First-principles data

DFT-r2SCAN run on Mn4SeS3 (P3m1, No. 156) finished: calculated least direct gap = 2.12 eV
DFT-HSE06 run on Rb2Li2PtSe3 (Immm, No. 71) finished: calculated least direct gap = 2.29 eV